Computed values

compound & symmetry & method & result \\
\hline
In₂SnTe₄ & P-42m & r2SCAN+rVV10 & nearest-neighbour In–Te distance 2.82 Å; nearest-neighbour Sn–Te distance 3.07 Å \\
V₃CoRh₆ & P2₁/m & DFT-r2SCAN & nearest-neighbour Co–Rh distance 2.54 Å; nearest-neighbour V–Rh distance 2.57 Å; Rh–Rh nearest-neighbor distance 2.63 Å \\
Ba4Ag2Au & C2/m & DFT-r2SCAN & Ag–Ag nearest-neighbor distance 2.92 Å; nearest-neighbour Ba–Au distance 3.28 Å \\
monoclinic RbYW₂O₈ & - & DFT-r2SCAN & nearest-neighbour W–O distance 1.78 Å; nearest-neighbour Y–O distance 2.28 Å; nearest-neighbour Rb–O distance 2.86 Å \\
Sr₅Al₉ & R-3m & DFT-r2SCAN & Al–Al nearest-neighbor distance 2.69 Å; nearest-neighbour Sr–Al distance 3.32 Å \\
CsC₂AsH₆Se₂ & C2/c & DFT-r2SCAN & nearest-neighbour C–H distance 1.09 Å; nearest-neighbour C–As distance 1.94 Å; nearest-neighbour As–Se distance 2.28 Å; nearest-neighbour Cs–Se distance 3.76 Å \\
C₂₂H₁₉NOSe & P1 & r2SCAN+rVV10 & nearest-neighbour C–H distance 1.08 Å; nearest-neighbour C–O distance 1.23 Å; nearest-neighbour C–N distance 1.32 Å; C–C nearest-neighbor distance 1.39 Å; nearest-neighbour C–Se distance 1.82 Å \\
CsHgPo & Immm & r2SCAN+rVV10 & Hg–Hg nearest-neighbor distance 2.76 Å; nearest-neighbour Hg–Po distance 2.95 Å; nearest-neighbour Cs–Hg distance 3.87 Å \\
Ce₂BiH₃ & C2/m & DFT-r2SCAN & H–H nearest-neighbor distance 2.22 Å; nearest-neighbour Ce–H distance 2.29 Å; nearest-neighbour Ce–Bi distance 3.29 Å \\
Cu₂HfTe₂Se & C2/m & DFT-r2SCAN & nearest-neighbour Cu–Se distance 2.45 Å; nearest-neighbour Hf–Se distance 2.52 Å; nearest-neighbour Cu–Te distance 2.58 Å \\
C₁₂H₁₅ClN₂O₂S & P-1 & r2SCAN+rVV10 & nearest-neighbour C–S distance 1.76 Å \\
Al₂SnSe₄ & I4/m & r2SCAN+rVV10 & nearest-neighbour Al–Se distance 2.40 Å; nearest-neighbour Sn–Se distance 3.01 Å \\
V₂CoPd & P4/mmm & DFT-r2SCAN & nearest-neighbour V–Co distance 2.52 Å; Pd–Pd nearest-neighbor distance 2.66 Å \\
Pu₂C₂Br & C2/c & DFT-r2SCAN & C–C nearest-neighbor distance 1.37 Å; nearest-neighbour Pu–C distance 2.29 Å; nearest-neighbour Pu–Br distance 3.16 Å \\
W₂FeB₂ & P4/mbm & DFT-r2SCAN & B–B nearest-neighbor distance 1.83 Å; nearest-neighbour W–B distance 2.33 Å; nearest-neighbour Fe–B distance 2.34 Å \\
IrF₃ (iridium trifluoride) & C2/m & r2SCAN+rVV10 & nearest-neighbour Ir–F distance 2.02 Å \\
TiTaCo & Fmmm & DFT-r2SCAN & Co–Co nearest-neighbor distance 2.52 Å; nearest-neighbour Ti–Co distance 2.55 Å; nearest-neighbour Ta–Co distance 2.57 Å \\
AmNi₂GeP & I4mm & DFT-r2SCAN & nearest-neighbour Ni–P distance 2.27 Å; nearest-neighbour Ni–Ge distance 2.36 Å; nearest-neighbour Am–Ni distance 3.07 Å \\
Li₂Mg₂NiIrSn₂ & P-4m2 & DFT-r2SCAN & nearest-neighbour Li–Sn distance 2.71 Å; nearest-neighbour Ni–Sn distance 2.71 Å; nearest-neighbour Li–Mg distance 2.74 Å; nearest-neighbour Mg–Ir distance 2.74 Å \\
Tl₃Ho₃US₈ & R-3m & r2SCAN+rVV10 & nearest-neighbour U–S distance 2.72 Å; nearest-neighbour Ho–S distance 2.73 Å; nearest-neighbour Tl–S distance 3.22 Å \\
C8H4ClN2OTl & P21/c & r2SCAN+rVV10 & nearest-neighbour C–H distance 1.08 Å; nearest-neighbour C–N distance 1.16 Å; nearest-neighbour O–N distance 1.32 Å; C–C nearest-neighbor distance 1.38 Å; nearest-neighbour C–Cl distance 1.74 Å; nearest-neighbour Tl–O distance 2.59 Å \\
Ca₆Cu₂Ag & Immm & DFT-r2SCAN & Cu–Cu nearest-neighbor distance 2.42 Å; nearest-neighbour Ca–Cu distance 2.98 Å; nearest-neighbour Ca–Ag distance 3.18 Å \\
NiPdCu₃ & P-1 & DFT-r2SCAN & Ni–Ni nearest-neighbor distance 2.41 Å; Cu–Cu nearest-neighbor distance 2.47 Å; nearest-neighbour Ni–Cu distance 2.48 Å; nearest-neighbour Pd–Cu distance 2.55 Å \\
C₁₀H₂₈Cl₂N₂O₂S₂ & P-1 & r2SCAN+rVV10 & nearest-neighbour H–N distance 1.03 Å; nearest-neighbour C–H distance 1.09 Å; nearest-neighbour O–S distance 1.52 Å; nearest-neighbour H–Cl distance 2.10 Å \\